PBE predicts that ThCs2I6 [Fm-3m] has an energy of formation of -1.45 eV/atom.

r2SCAN+U gives Cs4Mo2O9 [P1] an energy of formation of -2.02 eV/atom.

r2SCAN+rVV10 predicts that SnThAc2S3 [Cc] has an energy of formation of -1.87 eV/atom.

r2SCAN predicts that AlGaAu2Ca [P4/nmm] has an energy of formation of -0.66 eV/atom.

r2SCAN+rVV10 predicts that Pr2Li7C [C2/m] has an energy of formation of -0.04 eV/atom.

r2SCAN gives SnNi4Li3O8 [C2/m] an energy of formation of -1.58 eV/atom.

PBE predicts that ScIr3B4 [P63/m] has an energy of formation of -0.58 eV/atom.

r2SCAN+rVV10 predicts that InBa2O3I [P4/nmm] has an energy of formation of -2.44 eV/atom.

r2SCAN+rVV10 gives BiY3S6 [C2/m] an energy of formation of -1.82 eV/atom.

HSE06 gives BaCd(CO3)2 [R-3c] an energy of formation of -1.87 eV/atom.

r2SCAN+rVV10 gives Rh4Pd2Hg7Pb5 [Cm] an energy of formation of -0.11 eV/atom.

PBE gives GdCs5O4 [C2] an energy of formation of -1.60 eV/atom.